First-principles data

A15 Zr3Sn, (211) surface plane by DFT-r2SCAN => E_surf 1.53 J/m²
MoIr2 [Cmcm], elements: metals by DFT-r2SCAN => E_form of the lowest-energy stoichiometric antisite pair 0.17 eV
H8Si9C4O15F6 [P1] by G0W0@r²SCAN, before the exciton => calculated E_g (G0W0, no excitonic correction) 7.82 eV
Ta3S2 [Aem2] by DFT-r2SCAN => crystallographic density D_x 11.00 g cm⁻³, energy above the lowest-energy combination of other phases -45 meV/atom, E_coh 6.84 eV atom⁻¹, density of states at the Fermi energy 0.07 per eV per atom